Compound & Space group & Method & Remark & net magnetization [μ_B/atom] \\
\hline
Sc3Sb2Te & #71 & r²SCAN+rVV10 & - & 0.0 \\
Nb3C2 & #12 & r²SCAN+rVV10 & - & 0.0 \\
Mn2Co21B6 & #225 & DFT (r2SCAN) & - & 1.3 \\
Ac3Zn8 & #71 & DFT (r2SCAN) & the magnetic order is undecided & 0.1 \\
Hf3SnO8 & #3 & PBE0 & - & 0.0 \\
CsLaS2 & #166 & DFT (r2SCAN) & - & 0.0 \\
SrLaPb6 & #123 & DFT (r2SCAN) & - & 0.0 \\
CdI2-type zirconium ditelluride & - & rev-vdW-DF2 & - & 0.0 \\
BaCu & #63 & r²SCAN+rVV10 & - & 0.0 \\
K2ZnTe2 & Ibam & hybrid DFT (HSE06) & - & 0.0 \\
face-centered cubic lead & - & DFT (r2SCAN) & - & 0.0 \\
Cs2SiSe4 & #12 & DFT (r2SCAN) & - & 0.0 \\